Formula & Space group & System & Method & Remark & Result \\
\hline
monoclinic ZrO2 & P21/c & C on O's site next to a vacancy of O & hybrid DFT (HSE06) & - & association energy (energy cost of separating the pair) for (C_O-V_O)^{0} formed from C_O^{2-} + V_O^{2+} 1.66 eV; association energy (energy cost of separating the pair) for (C_O-V_O)^{-} formed from C_O^{2-} + V_O^{+} 0.95 eV; association energy (energy cost of separating the pair) for (C_O-V_O)^{2-} formed from C_O^{2-} + V_O^{0} 0.26 eV \\
CuZn3InS5 & P1 & In on Zn's site, site 1a at 0.0 0.2 0.4 & hybrid DFT (HSE06) & - & (+/0) level relative to the valence band maximum 2.14 eV; (+/0) level's depth below the conduction band minimum 0.03 eV \\
palladium selenate & #15 & carbon on the oxygen site, site 8f at 0.02 0.23 0.08 & r2SCAN with HSE06 band edges & - & unpaired electron count at charge +2 0.00; unpaired electron count at charge +1 1; unpaired electron count at charge 0 0.00 \\
C8H14ClGaN6S2 & P-1 & Ga vacancy & hybrid DFT (HSE06) & - & (0/-) level relative to the valence band maximum 0.77 eV; (0/-) level's depth below the conduction band minimum 1.50 eV \\
Ta3B2(1 1 0) surface & #127 & outermost layer half a plane of Ta, subsurface 2 Ta and, on the other side, outermost layer half a plane of Ta, subsurface B & DFT (r2SCAN) & - & averaged surface energy E_surf 3.76 J m-2; isotropic part of the mean tensile surface stress 4.0 N/m \\
Ta2V2C3 & C2/m & (100) surface, ending in half a plane of C over Ta & DFT (r2SCAN) & - & surface energy γ 3.19 J m-2 \\
HfSnS3 & Pnma & Hf and Sn on each other's sites, charge: 0 & r2SCAN+rVV10 & - & formation energy of a close antisite pair 2.87 eV \\
titanium monosilicide(1 1 1) surface & #63 & outermost layer Si, subsurface Ti & DFT (r2SCAN) & - & displacement of surface silicon atoms away from the middle of the slab 0.11 angstrom \\
(Ti0.75V0.25)2GaC & #194 & random-alloy phase & DFT (r2SCAN) & - & mixing energy -2.1 meV/atom; regular solution parameter Ω -0.022 eV per shared site; D_calc 5.67 g/cc; excess volume relative to Vegard's law -0.3 % \\
SnRhEr(10-10) surface & #189 & outermost layer half a plane of SnRhEr, subsurface Sn & DFT (r2SCAN) & - & workfunction 3.87 eV \\
tritin tetroxide & #135 & chlorine on the oxygen site, site 8g at 0.33 0.83 0.25 & r2SCAN with HSE06 band edges & - & (+/-) level relative to the valence band maximum 1.76 eV; (+/-) level's depth below the conduction band minimum 0.60 eV \\
BaSbS2F & #2 & - & r2SCAN+rVV10 & - & monolayer electron affinity 3.68 eV; geometric thickness of one layer (without vdW radii) 10.15 angstrom; bulk interlayer spacing 13.37 angstrom; distance of closest approach between atoms of different layers 3.57 angstrom \\
Co0.25Mg0.75CrO4 & #63 & random-alloy phase & r2SCAN+U & - & heat of formation -2.05 eV/atom \\
ErKO2 & #166 & erbium antisite on the potassium site & hybrid DFT (HSE06) & 4f levels left out & (2+/+) level relative to the valence band maximum 4.89 eV; (2+/+) level's depth below the conduction band minimum 0.75 eV; (+/0) level relative to the valence band maximum 5.14 eV; (+/0) level's depth below the conduction band minimum 0.50 eV; (0/-) level relative to the valence band maximum 5.26 eV; (0/-) level's depth below the conduction band minimum 0.38 eV \\
Cu2Ba2O3 & #12 & neutral oxygen vacancy, site 2a at 0 0 0, O-rich & DFT (r2SCAN) & - & formation enthalpy 4.48 eV \\
Gd2ZnS2O14Te2(0 0 1) surface & #2 & outermost layer Gd, subsurface O & DFT (r2SCAN) & - & onset of empty surface states below the bulk CB edge 0.22 eV; isotropic part of the surface stress tensor (positive for tension) 0.7 N/m \\